formula, system, functional, remark, core-level Ti 2p binding-energy shift (relative to the perfect crystal) [eV]
anatase (TiO2), "N–F defect pair (N_{O}–F_{O}), charge 0, atom: Ti with 4 O at 1.82 to 2.09 Å, 1 N at 1.91 Å and 1 F at 2.08 Å, 1.9 Å from the defect", HSE06 ΔSCF on r2SCAN geometries, "such values missed their lab check, which had only other elements", -0.83